When CaMnF6 (P312) is calculated with DD-RSH-CAM, the magnetic moment per atom is 0.38 Bohr magnetons per atom.